Calculations on tetragonal Ca2Sc2Bi2S [#139] with r2SCAN+rVV10 yield a net magnetization of 0.16 μB per atom. Calculations on orthorhombic Ti2Co7 [#69] with DFT-r2SCAN yield a net magnetization of 1.05 μB per atom. Calculations on tetragonal LaCrAl5 [#123] with DFT-r2SCAN yield a net magnetization of 0.00 μB per atom. With DFT-r2SCAN, we obtain for tetragonal Y2ZrGa2 [#127] a net magnetization of 0.00 μB per atom. Calculations on orthorhombic Eu2Ge [#62] with DFT-r2SCAN yield a net magnetization of 4.67 μB per atom. Calculations on Sc4FeRu [P4/mmm] with DFT-r2SCAN yield a net magnetization of 0.00 μB per atom. With DFT-r2SCAN, we obtain for tetragonal Zr2VZn [#123] a net magnetization of 0.00 μB per atom. Calculations on monoclinic K3Cr(PO4)2 [#12] with r2SCAN+U yield a net magnetization of 0.00 μB per atom.